Computed values

When substitutional Fe on the Si site at the C core of the basal 90° Shockley partial dislocation in hexagonal SiC (silicon carbide) (space group No. 186) (4H polytype, Burgers vector 1/3⟨1-100⟩, line along ⟨11-20⟩, glide plane (0001), core structure: glide set, with the double-period reconstruction, one defect per 12.3 Å of line) is calculated with DFT-r2SCAN (remark: this method missed its lab check in Si), the defect–dislocation interaction energy, attraction counted as positive, Fermi energy 0.48 eV above the valence band edge is 1.28 eV and the defect–dislocation interaction energy, attraction counted as positive, Fermi energy 2.4 eV above the valence band edge is 0.77 eV.